Calculated properties

Calculations on O1-NiO2 in P-3m1 with PBE+D3(BJ) yield a VRH shear modulus G of 41.05 GPa, a VRH-averaged elastic modulus E of 102.1 GPa and a relative energy E_rel (reference: R-3m structure) of -10.30 meV atom⁻¹.
With MACE-MPA-0 (machine-learned potential), we obtain for TiRuSrBaO6 in F-43m a formation energy of -2.59 eV per atom.